First-principles data

compound	case	method	remark	ionization energy from the bulk VBM averaged over both surfaces [eV]
t-HfO₂ (110) slab in vacuum (P42/nmc, 6 cation layers)	ε_∥ = -1.5% (biaxial), both faces clean, (hkl) in the 3.6 × 3.6 × 5.2 Å setting	r2SCAN+rVV10	the same calculation in HSE06 missed its lab check; it may have no barrier to the lower form; only metastable; the k-mesh can miss a band edge	8.38